Computed values

| Compound | Space group | System | Method | Remark | Result |
|---|---|---|---|---|---|
| cotunnite-type MnF<sub>2</sub> | Pnma | neutral F vacancy (V<sub>F</sub>) (3-fold site), 24-atom host supercell | DFT-PBEsol | not the ground state | total spin magnetic moment of the cell 39.03 μB; largest atomic spin magnetic moment 4.393 μB |
| YAlCO | P63mc | (11-20) surface, 6.9 Å film | r²SCAN+D3(BJ) | - | valence band maximum below the vacuum level 3.5 eV |
| Nb3GaC | Cmcm | Hf substituting for Nb (14-fold site), 1 in 18 | r²SCAN+rVV10+SOC | - | near-Fermi-level density of states (DOS, window half-width ≈ 0.4 eV) 0.427 states/eV per atom |
| Y<sub>3</sub>PtAl<sub>3</sub>Ge<sub>2</sub> (yttrium platinum aluminum germanide) | P-62m | neutral Ge vacancy (V<sub>Ge</sub>), 27-atom host supercell | DFT (r2SCAN) | - | near-Fermi-level density of states (DOS, window half-width ≈ 0.4 eV) 0.370 states/eV per atom |
| K<sub>3</sub>ScCl<sub>6</sub> (potassium scandium chloride) | R-3 | Y substitutional on Sc (Y<sub>Sc</sub>), substitution level 1/4 | hybrid DFT (HSE06) | - | substitution energy -0.7 eV |
| CaPtH₄ | Immm | (100) facet, 9.6 Å film | HISS+SOC | - | theoretical minimum direct band gap 2.552 eV |
| MnAuO3 | P-1 | H substituting for O (next to 1 Au and 2 Mn), 1 in 18 | DFT-PBEsol | not the ground state; doubtful: the moment doesn't fit the electron count, so bands are partly filled on this k-mesh | total spin magnetic moment of the cell 21.2 μB; largest atomic spin magnetic moment 3.193 μB |
| In5Ga2P2As5 | Cm | S substituting for P (next to 1 Ga and 3 In), 1 in 6 | DFT-PBEsol | - | substitution energy -0.1 eV |
| SnZrCa<sub>2</sub>P<sub>3</sub>N | Pm | - | GAM | - | atomic volume 21 A^3/atom |
| ordered Na<sub>0.75</sub>Li<sub>0.25</sub>I | Cmmm | neutral Na vacancy (V<sub>Na</sub>) (site 1 of 2), 32-atom host supercell | hybrid DFT (HSE06) | - | theoretical widest band gap in the vicinity of the Fermi level 4.774 eV; theoretical energy gap between occupied and unoccupied states 0.000 eV |
| CoNi<sub>2</sub>Te<sub>2</sub> (cobalt nickel telluride) | Ibam | (010)-oriented surface, 15.5 Å thin film | hybrid DFT (HSE06) | - | theoretical band gap 0.0 eV |
| Cd<sub>2</sub>ZnBe<sub>3</sub>Se<sub>3</sub>Te<sub>3</sub> | P31m | (10-10)-oriented surface, 18.3 Å thin film | revTPSS | - | valence band maximum below the vacuum level 5.4 eV |